Simulation summary

With RPBE on rescaled r²SCAN geometries, we obtain for phosphorus trapped by the silicon vacancy in orthorhombic Ni<sub>2</sub>Si (dinickel silicide) (Pnma, no. 62) (remark: not checked against measurements; the lowest interstitial has a host atom off its site, which may take a high barrier to reach; in the undisturbed crystal it would dissolve less, bind to vacancies more strongly and perhaps move faster) a log10 of the vacancy concentration per host atom required to trap 50% of the P at 100 °C of -61.3, a log10 of the vacancy concentration per host atom required to trap 50% of the P at 400 °C of -34.3 and a log10 of the vacancy concentration per host atom required to trap 50% of the P at 800 °C of -21.8.
Calculations on phosphorus trapped by the zirconium vacancy in orthorhombic ZrSi<sub>2</sub> (zirconium disilicide) (Cmcm, no. 63) with DFT-r2SCAN (remark: not checked against measurements) yield a log10 of the vacancy concentration per host atom required to trap 50% of the P at 100 °C of -32.8, a log10 of the vacancy concentration per host atom required to trap 50% of the P at 400 °C of -18.3 and a log10 of the vacancy concentration per host atom required to trap 50% of the P at 800 °C of -11.5.